| formula | system | functional | remark | E(0/-2) − EV in terms of the 4H-SiC valence band edge [eV] | E(-1/-2) − EV in terms of the 4H-SiC valence band edge [eV] |
|---|---|---|---|---|---|
| near-interfacial C atom occupying one Si site in a stack of SiO2 on the polar planes of 4H-SiC | site bound to 4 C in 4H-SiC, 1.4 Å from interface 2, where its (000-1) carbon face meets SiO2 | TASK | one site in one model; one charge is only metastable; includes a wider rearrangement of the stack; the same calculation in HSE06 missed its lab check | 3.14 | 3.08 |